First-principles data

According to HSE06 on r2SCAN geometries, an In atom (bonded to 6 O; 3.09 Å from the defect) at interstitial H (charge -1; as H on metal; nearest metals In at 1.8 Å, In at 2.7 Å, In at 2.7 Å, In at 3.1 Å and In at 3.1 Å) in amorphous In-Ga-Zn-O (In:Ga:Zn = 10:1:1) (remark: such values missed their lab check, which had only other elements; a learned potential made the glass; usually not the lowest form at this charge) has a ¹¹⁵In nuclear quadrupole coupling constant (C_Q) of -237 MHz.

At the LAK on r2SCAN geometries level, an In atom (bonded to 5 O at 2.13 to 2.16 Å) in low-density non-crystalline InGaZnO₄ (mass density 4.75 g/cm³) (pristine structure from quench run 5) (remark: such values missed their lab check, which had only other elements; a learned potential made the glass) shows a ¹¹⁵In nuclear quadrupole coupling constant (C_Q) of 214 MHz.

According to DFT-r2SCAN, an In atom (bonded to 6 O; 3.59 Å from the defect) at interstitial H (charge -1; as H on metal; nearest metals Zn at 1.6 Å, Zn at 1.8 Å, In at 2.2 Å, Zn at 2.6 Å and Zn at 3.4 Å) in amorphous In-Zn mixed oxide with a molar In-to-Zn ratio of 1:3 (remark: such values missed their lab check, which had only other elements; a learned potential made the glass; usually not the lowest form at this charge; includes a lasting rearrangement of the glass) has a ¹¹⁵In nuclear quadrupole coupling constant (C_Q) of 126 MHz and an asymmetry ηQ of the quadrupole coupling tensor of 0.69.

At the DFT-r2SCAN level, an In atom (bonded to 5 O and 1 H; to 5 O without the defect; 1.92 Å from the defect) at interstitial H (charge -1; as H on metal; nearest metals In at 1.8 Å, In at 1.9 Å, Zn at 2.9 Å, In at 3.0 Å and Zn at 3.4 Å) in amorphous In-Zn oxide (In:Zn = 2:1) (remark: such values missed their lab check, which had only other elements; a learned potential made the glass; usually not the lowest form at this charge) shows a ¹¹⁵In nuclear quadrupole coupling constant (C_Q) of 65 MHz and an asymmetry ηQ of the quadrupole coupling tensor of 0.80.